Calculated properties

We ran DFT-PBEsol on substitutional Se on the Te site (site 1 of 2) in Sc4SiTe3 in I4/mmm (1-in-15 replacement) and found that its near-Fermi-level density of states (DOS, window half-width ≈ 0.4 eV) is 0.449 states/eV per atom. When a neutral Zn vacancy in Ba3Zn2Sn2 intermetallic in C2/m (28 atoms per supercell) is calculated with DFT-HSE06, the near-Fermi-level density of states (DOS, window half-width ≈ 0.4 eV) is 0.448 states/eV per atom. When a neutral H interstitial in Sc6Al2N in Fm-3m (36-atom cell) is calculated with DFT-r2SCAN, the near-Fermi-level density of states (DOS, window half-width ≈ 0.4 eV) is 0.830 states/eV per atom. We ran DFT-r2SCAN on substitutional Ni on the Cu site in copper(I) hexafluoroantimonate in P-31c (1-in-6 replacement) and found that its near-Fermi-level density of states (DOS, window half-width ≈ 0.4 eV) is 0.165 states/eV per atom, its near-EF spin polarization is -32.16 %, its total magnetic moment per cell is 1.939 μ_B and its maximum spin magnetic moment on a single atom is 1.721 μ_B. When Ta3VCu2 intermetallic in Amm2 is calculated with BEEF-vdW, the near-Fermi-level density of states (DOS, window half-width ≈ 0.4 eV) is 0.862 states/eV per atom and the mixing energy relative to V2Cu and Ta2Cu in the Fmmm structure is 25.83 meV/atom. We ran DFT-r2SCAN on a neutral Zr vacancy (15-fold site) in zirconium palladium germanide (Zr2PdGe2) in C2/m (30 atoms per supercell) and found that its near-Fermi-level density of states (DOS, window half-width ≈ 0.4 eV) is 0.480 states/eV per atom. We ran r2SCAN+D3(BJ) on vanadium tin sulfide (VSnS4) in C2/m and found that its near-Fermi-level density of states (DOS, window half-width ≈ 0.4 eV) is 0.386 states/eV per atom, its near-EF spin polarization is 68.20 % and its maximum spin magnetic moment on a single atom is 1.176 μ_B. We ran DFT-HSE06 on a neutral Co vacancy in manganese cobalt germanide (MnCoGe) in P31m (27 atoms per supercell) and found that its near-Fermi-level density of states (DOS, window half-width ≈ 0.4 eV) is 0.192 states/eV per atom, its near-EF spin polarization is 32.96 %, its total magnetic moment per cell is 41.02 μ_B and its maximum spin magnetic moment on a single atom is 3.839 μ_B. When substitutional Ga on the Zn site in BaMgZn2Al2 intermetallic in P-3m1 (1-in-8 replacement) is calculated with DFT-HSE06, the near-Fermi-level density of states (DOS, window half-width ≈ 0.4 eV) is 0.403 states/eV per atom. We ran DFT-r2SCAN on scandium zinc tin silicide (Sc6Zn6Sn2Si) in C2/m and found that its near-Fermi-level density of states (DOS, window half-width ≈ 0.4 eV) is 0.651 states/eV per atom and its mixing energy relative to Sc2Zn2Sn and Sc2Zn2Si in the Cmmm structure is 11.72 meV/atom. We ran DFT-PBEsol on a neutral He interstitial in RbAgInCl6 in C2 (27-atom cell) (remark: doubtful: the average over energy may be far from the value at the Fermi level itself, and can even change the other way) and found that its near-Fermi-level density of states (DOS, window half-width ≈ 0.4 eV) is 0.325 states/eV per atom. When Sr3Zn2Al7 in C2/m is calculated with HISS, the near-Fermi-level density of states (DOS, window half-width ≈ 0.4 eV) is 0.289 states/eV per atom. We ran DFT-r2SCAN on a substitutional Sc dopant in alpha-cobalt in P6_3/mmc (1-in-36 replacement) and found that its near-Fermi-level density of states (DOS, window half-width ≈ 0.4 eV) is 0.848 states/eV per atom, its near-EF spin polarization is -66.90 %, its total magnetic moment per cell is 59.56 μ_B and its maximum spin magnetic moment on a single atom is 1.882 μ_B. We ran DFT-r2SCAN on Sr3Pd8Au in C2/m and found that its near-Fermi-level density of states (DOS, window half-width ≈ 0.4 eV) is 0.593 states/eV per atom. When Al substituting for Si (site 3 of 3) in NbSi7C8 in P-4m2 (1 in 14) is calculated with DFT-HSE06, the near-Fermi-level density of states (DOS, window half-width ≈ 0.4 eV) is 0.165 states/eV per atom. We ran r2SCAN+rVV10 on MnFe2Pd3Ni3 intermetallic in R32 and found that its near-Fermi-level density of states (DOS, window half-width ≈ 0.4 eV) is 0.658 states/eV per atom, its near-EF spin polarization is -57.35 % and its maximum spin magnetic moment on a single atom is 3.919 μ_B. When hafnium tungsten titanium carbide (HfWTi2C4) in R-3m is calculated with DFT-r2SCAN, the near-Fermi-level density of states (DOS, window half-width ≈ 0.4 eV) is 0.256 states/eV per atom. When substitutional In on the Nb site (site 2 of 2) in niobium diselenide in P6_3/mmc (1-in-12 replacement) is calculated with HSE12, the near-Fermi-level density of states (DOS, window half-width ≈ 0.4 eV) is 0.457 states/eV per atom. When a neutral Ag-on-Sc antisite in Sc2NiAg in P4/mmm (32-atom cell) is calculated with DFT-PBEsol, the near-Fermi-level density of states (DOS, window half-width ≈ 0.4 eV) is 0.730 states/eV per atom. When Co3Ni4Cu intermetallic in P4mm is calculated with HLE17, the near-Fermi-level density of states (DOS, window half-width ≈ 0.4 eV) is 0.948 states/eV per atom, the near-EF spin polarization is -74.16 % and the maximum spin magnetic moment on a single atom is 1.787 μ_B. When niobium telluride (Nb3Te4) in P6_3/m is calculated with DFT-PBEsol, the near-Fermi-level density of states (DOS, window half-width ≈ 0.4 eV) is 0.430 states/eV per atom. When a neutral S vacancy (site 4 of 4) in NbWS2Se2 in Cm (24 atoms per supercell) is calculated with rVV10, the near-Fermi-level density of states (DOS, window half-width ≈ 0.4 eV) is 0.538 states/eV per atom. We ran DFT-r2SCAN on barium scandium niobium oxide (Ba3ScNb2O9) in P-3m1 and found that its near-Fermi-level density of states (DOS, window half-width ≈ 0.4 eV) is 0.211 states/eV per atom. We ran DFT-PBEsol on BaSr4La intermetallic in Amm2 and found that its near-Fermi-level density of states (DOS, window half-width ≈ 0.4 eV) is 1.690 states/eV per atom.